DFT results

| Crystal | Space group | Case | Method | Remark | Result |
|---|---|---|---|---|---|
| trigonal CrO8RbS2 | P-3 | - | DFT (PBEsol) | - | maximum local spin moment 2.499 Bohr magnetons |
| GdCo2B2 | - | (101) film, about 10 Å thick, with Ir for the outermost Co | hybrid DFT (HSE06) | - | density of states within about 0.2 eV of the Fermi energy 0.232 states/eV per atom; spin polarization near the Fermi level 37.91 %; maximum local spin moment 7.096 Bohr magnetons |
| rhombohedral AlLaO3 | - | point defect Ru_Al, 25% Ru substitution | DFT (r2SCAN) | - | unit cell dimension a 5.424 Å; lattice parameter c 13.34 Å; mean dopant-site bond length (CN = 6) 2.033 Å; ΔV/V (per-atom volumes) 3.905 % |
| AlB2-type HfB2 | P6/mmm | Fe substituting for Hf, 1 in 8 | PBEsol+DMFT | - | largest local d moment surviving at long times in the paramagnet 2.037 Bohr magnetons; largest instantaneous d-shell moment m_inst 2.507 Bohr magnetons |
| monoclinic ordered W0.25Mo0.75S0.5Te1.5 | Cm | point defect Vac_Te^{0} (site 3 of 6), 24-atom supercell, elemental reference states | PET-OMat-S (machine-learned potential) | doubtful: it includes the strain energy of another functional's geometry | defect formation energy 2.61 eV |
| tetragonal Ag2I4Te(101) surface | I4/m | 11.0 Å thick film | hybrid DFT (HSE06) | - | valence band maximum below the vacuum level 6.16 eV |
| rhombohedral CuRh4Sc3(10-10) surface | R-3m | 5.1 Å thick film | rev-vdW-DF2 | doubtful: it includes the strain energy of another functional's geometry | surface formation energy 2.07 J/m² |
| tetragonal MgRh4TiZn2 | P4/mmm | point defect Vac_Zn^{0} (site 2 of 2), supercell of 32 atoms | rev-vdW-DF2 | - | density of states within about 0.4 eV of the Fermi energy 0.507 states/eV per atom |
| tetragonal Ge2HfNi2(100) surface | I4/mmm | 7.6 Å thick film | WC | - | work function Φ 4.63 eV |
| tetragonal NiSc3Zn2(110) surface | P4/mmm | 4.6 Å thick film | PBEsol+DMFT | - | computed band gap E_g 0.00 eV |
| AsO2 | Pnma | sheet, 2 layers | r2SCAN+D4 | - | electron affinity 4.88 eV |
| orthorhombic La2Rh4Si3Ti | C222 | - | r2SCAN+SOC | - | density of states within about 0.4 eV of the Fermi energy 0.645 states/eV per atom |
| monoclinic Cu5Pt7(010) surface | C2/m | 4.0 Å thick film | DFT (r2SCAN) | - | work function Φ 4.97 eV |
| monoclinic PSZr | C2/m | point defect Se_S, on 1 of 10 sublattice sites | DFT-LDA | - | density of states within about 0.4 eV of the Fermi energy 0.199 states/eV per atom |
| BaZrO3 | Imma | Sc substituting for Zr, 1 in 8 | OFR2 | doubtful: the moment doesn't fit the electron count, so bands are partly filled on this k-mesh | M_tot per cell 0.768 Bohr magnetons; maximum local spin moment 0.060 Bohr magnetons |
| tetragonal B2RuTi2(100) surface | P4/mbm | 11.6 Å thick film | HISS | - | computed band gap E_g 0.00 eV |